We ran r²SCAN+rVV10 on rescaled rev-vdW-DF2 geometries on S* on Si-terminated NiSi₂(111) (2.0 S atoms/nm², most stable site) (remark: the same calculation in rev-vdW-DF2 missed its lab check on pure metals) and found that its sulfur chemisorption energy (gas reference: H₂S minus H₂, exothermic negative) is -0.96 eV.

We ran HSE06 on r²SCAN+rVV10 geometries on non-centrosymmetric orthorhombic ZrO₂ (Pca2_1) with a cation-site Al fraction of 12.5%, a compensating O-site vacancy fraction of 3.12% and dopant clustering on adjacent sites (stress-free, Zr28Al4O62 cell, lowest unconstrained path found for polarization reversal in 32 formula units) (remark: not checked against measurements) and found that its barrier height for polarization switching is 25.4 meV per formula unit.

When Br trapped at a vacancy of Al in cubic PtAl₂ (space group Fm3̄m, cubic) (Br next to 4 Pt and 6 Al, including the vacancy's formation, Br taken from Br2 gas, removed Al referred to the pure element) is calculated with r²SCAN+rVV10 on rescaled r²SCAN geometries (remark: not checked against measurements), the energy of solution ΔE_sol (ZPE not included) is 2.41 eV and the impurity solution energy after r2SCAN zero-point correction is 2.42 eV.

When Na-Y co-doped h-BN-like ZnO (4.17% Na, 4.17% Y of cation sites), constrained to be planar (stress-free, one quasi-random Zn44Na2Y2O48 cell) is calculated with r²SCAN+rVV10, the effective number of nearest neighbors of Zn is 4.4, the mean Zn bond length is 2.025 Å, the effective number of nearest neighbors of Na is 4.8, the mean Na bond length is 2.226 Å, the effective number of nearest neighbors of Y is 4.9 and the mean Y bond length is 2.175 Å.

We ran r²SCAN on HSE06 geometries on Mn on Al's site in α-Al2O3 (space group R-3c) (charge 0, spin 2, about C1 symmetry, nucleus: O with 3 Al at 1.83 to 1.94 Å and 1 Mn at 1.96 Å, 1.96 Å from the atom with the most spin) (remark: in a test radical the isotropic part was over 25% off the all-electron value) and found that its ¹⁷O A_iso is -11.1 MHz and its anisotropic ¹⁷O hyperfine coupling constant b (A∥ = a + 2b) is -1.15 MHz.

We ran r²SCAN+rVV10 on one Ar atom on free-standing monolayer 1H-MoS2 with two S vacancies, one in each face and as close as they can be (at the transition state for passing through) (remark: bonds of the sheet break open; new bonds form within the sheet) and found that its E_def(sheet) is 4.60 eV, its total spin magnetic moment is 0.00 Bohr magnetons, its μ_anti,max (PAW sphere) is 0.46 Bohr magnetons and its maximum local moment magnitude, PAW-sphere integrated is 0.46 Bohr magnetons.

We ran r²SCAN+rVV10//rev-vdW-DF2 on the reaction CH3CH2OH* → CH3CH2O* + H* on Mo(110) precovered with 10.7 O per nm² (1.12 nm² cell) (remark: not checked against measurements; the layer rearranges into a lower form than its reference; the layer has a lower arrangement that the search missed) and found that its surface reaction energy ΔE, each adsorbate in its own cell is -1.28 eV.

When Niᵢ diffusion in zircon (ZrSiO₄) (path: the lowest for long-range travel along one line, charge +2) is calculated with PBEsol (remark: not checked against measurements), the migration energy ΔEm is 0.68 eV and the activation volume for migration (positive when the barrier increases with pressure) is 2.2 Å^3.

We ran PBEsol on cubic rocksalt (B1) GaN with calcium and niobium substituting 25% and 12.5% of the cations, respectively (stress-free, one quasi-random Ga30Ca12Nb6N48 cell) (remark: not checked against measurements) and found that its lattice parameter a is 4.514 Å.

When a surface N atom (bonded to 4 Ta, and to Si of the adsorbate; 0.3 Å above the adsorbate-free surface's top heavy atom) beside intact adsorbed SiH2Cl2 on distorted form of the adsorbate-free c-TaN(100) surface (coverage 0.65 per nm²) is calculated with r²SCAN+rVV10 (remark: the thin slab distorts; the surface is metastable, as it has a lower form; at best metastable, as a reacted form is lower), the distance from N to its nearest bonded Ta neighbour is 2.25 Å, the N-Ta bond length (max) is 2.29 Å and the bond length between surface N and adsorbate Si is 1.75 Å.

When the etch step (*O)2SiCl2 + HCl(g) → (*O)SiCl3 + *OH (HCl breaking the Si-O back bond) on α-quartz SiO₂(0001) surface with 9.7 geminal OH groups per nm² (1.44 nm² cell) is calculated with HSE06-D3(BJ)//r²SCAN+rVV10 with a ωB97M-V cluster correction (remark: r2SCAN+rVV10 missed its lab check on barriers), the E_act (adsorbed reactants → TS) is 1.76 eV, the ETS (relative to separated reactants) is 1.50 eV, the reverse barrier height is 0.54 eV and the overall activation energy (maximum energy increase from any state to any subsequent state) is 1.76 eV.

When an O atom (bonded to 2 In and 1 Ga; 3.48 Å from the defect) at interstitial H (charge -1; as a hydroxyl; nearest metals Ga at 2.4 Å, Ga at 2.4 Å, In at 3.0 Å, In at 3.0 Å and Zn at 3.3 Å) in amorphous In-Ga-Zn-O (In:Ga:Zn = 3:1:1) is calculated with r2SCAN (remark: not checked against measurements; a learned potential made the glass; metals trap two of the electrons, and in HSE06 such forms are almost never as stable as charge +1; includes a lasting rearrangement of the glass; without the cell's charged background, about 0.2 eV higher per unit of positive charge; with the core hole its sign may differ), the O 1s binding energy shift in the initial-state approximation, relative to the O mean in the pristine film is 0.28 eV and the change in the atom's initial-state O 1s binding energy on introducing the defect is 0.13 eV.

We ran ωB97M-V/SMD//B3LYP-D4 on the fifth transition state in the aqueous cleavage of the Si-N bond of Si(NH2)2F-N(SiH3)2 (a cluster model of silicon nitride) by HO2⁻ (keeping its O-O bond) (3 further explicit waters, etchant at 1 mol/L, associative path; at this point: Si-N breaks and H transfer) and found that its Wiberg bond index (WBI) for the Si-N bond to the departing group is 0.20, its IAO partial charge of the central Si is 1.79 e and its IAO atomic charge on the departing N atom is -1.19 e.

We ran ωB97M-V//ωB97X-D3(BJ) on the ligand-exchange pathway from Ta(CH₃O)₅ + SiH₂Cl₂ to Ta(CH₃O)₄Cl + SiH₂ClOCH₃ in the gas phase and found that its Eckart tunneling coefficient of the highest-lying transition state at 100 °C is 1, its Eckart tunneling coefficient of the highest-lying transition state at 200 °C is 1, its Eckart tunneling coefficient of the highest-lying transition state at 300 °C is 1 and its Eckart tunneling coefficient of the highest-lying transition state at 400 °C is 1.

We ran rev-vdW-DF2 on PtSSe (Se-Pt-S from the top) on PtS₂ in the AbC CbA stacking (sites lettered from the bottom, anions in capitals, strained to a common lattice) (remark: not checked against measurements; sensitive to the choice of valence shells) and found that its energy difference relative to the AbC AcB stacking configuration is 118.74 meV per unit cell and its interlayer gap Δz between the interfacial atomic planes is 3.637 Å.

We ran HSE06 on r²SCAN+rVV10 geometries on monolayer SiGeSeTe in the SnS structure (Si, Se above, Ge, Te below) (relaxed from a polar start) (remark: not checked against measurements; another form is lower than the polar one) and found that its E_VBM − E_vac,above at k = 0.76·ΓX is -4.947 eV and its conduction band minimum relative to the vacuum above (at 0.06 of the way from Y to S) is -3.638 eV.

When diffusion of H along the fcc Ir Σ5 (310)[001] symmetric tilt GB is calculated with PBEsol (remark: the same calculation in r2SCAN missed its lab check), the interstitial H migration energy along [001] is 0.28 eV and the interstitial H migration energy along [13̄0] is 0.08 eV.

We ran rev-vdW-DF2//r²SCAN+rVV10 on the ligand transfer F* + CCl4 → Cl* + CFCl3, which hands Cl to a top Zr atom (originally bonded to 5 F and 3 O) on fluorinated monoclinic ZrO₂(1̄11) surface at a F coverage of 18.0 nm⁻² (1.33 nm² cell) (remark: r2SCAN+rVV10 missed its lab check on barriers; the saddle may be that of another motion; the starting site has a lower form; the surface is metastable, as it has a lower form) and found that its E(TS) − E(adsorbed state) is 0.97 eV, its ETS relative to the separated reactants is 0.62 eV and its Ea,reverse relative to an intermediate is 0.36 eV.

When the reaction Cu(iPr-amd)* → Cu(CH3CH(CH2)NC(CH3)NCH(CH3)CH3)* + H* on Al-terminated θ-CuAl2(001) precovered with 2.7 CH3CH(CH2)CH3 per nm² (1.83 nm² cell, iPr-amd: N,N'-diisopropylacetamidinate) is calculated with harmonic transition-state theory on rev-vdW-DF2 (remark: this method missed its lab check on clean surfaces' barriers; the surface itself rearranges; counts from the reactant's rearranged layer; the search may have missed a lower arrangement of the layer; may be too fast, as any rise to the separated fragments isn't counted), the log₁₀ of the reaction probability per gas-surface collision at 300 °C, without blocking by the layer is 0.0.

We ran HSE06 ΔSCF on an O atom (bonded to 1 H at 1.00 Å, 1 Hf at 2.22 Å and 2 In at 2.31 to 2.35 Å; bonded to the added H; 0.7 Å into the amorphous In2O3 from the interface) at interstitial H (charge +1; 1.0 Å into the amorphous In2O3 from the interface) in a stack of amorphous HfO2 on amorphous In2O3 (remark: atoms' shifts narrowly missed their lab check; one small model of the interface) and found that its EB − ⟨EB⟩ for O 1s (average taken inside the amorphous In₂O₃ without the defect) is 1.46 eV.

We ran ωB97M-V//ωB97X-D3(BJ) on the gas-phase reaction InCl₃ + PH₃ → In(PH₂)Cl₂ + HCl and found that its Eckart tunneling coefficient of the highest-lying transition state at 100 °C is 1.8, its Eckart tunneling coefficient of the highest-lying transition state at 200 °C is 1.4, its Eckart tunneling coefficient of the highest-lying transition state at 300 °C is 1.3 and its Eckart tunneling coefficient of the highest-lying transition state at 400 °C is 1.2.

We ran r²SCAN+rVV10 on antipolar o-Hf₀.₂₅Zr₀.₇₅O₂ (Pbca) with Si substituted at 6.25% of the cation sites (stress-free, one quasi-random Zr23Hf7Si2O64 cell) (remark: not checked against measurements; a more distorted form of the stress-free polar phase is lower) and found that its E − E_Pca2_1 is 17.9 meV per formula unit.

When Rh at an interstitial site in hexagonal Ti₂AlC (space group P6₃/mmc, hexagonal) is calculated with r2SCAN, the magnetic moment on the Rh atom is 0 Bohr magnetons, the defect relaxation volume is 9.5 Å^3, the d_min(Rh-Al) is 2.31 Å and the d_min(Rh-Ti) is 2.60 Å.

When interstitial O near the interfaces of the Si(110)/SiO₂/HfO₂ stack (0.0 Å into the amorphous SiO2 from interface 1, the upper (110) face of Si against SiO2, bonded to 2 Si at charge +2, bonded to 2 Si at charge 0) is calculated with TASK (remark: one site in one model; one charge is only metastable; its rebonding leaves an atom further out short of a bond; a charge may be bound only by the small cell; the same calculation in HSE06 missed its lab check), the ε(+2/0) − E_VBM, Si is -0.99 eV.